With r²SCAN+rVV10, we obtain for hexagonal Ta₃Te₄ (space group #176) a V/N of 26 Å3/atom.

Calculations on tellurantimony (antimony telluride) with rev-vdW-DF2 yield a net spin moment of 0.0 μ_B/atom.

With DFT-r2SCAN, we obtain for Zn2Ge5N8 (space group P-42m) a compression modulus of 178 GPa.

With r²SCAN+D4, we obtain for GaSiAsSe (space group P-6m2) a shear modulus of 22 GPa and an elastic modulus of 54 GPa.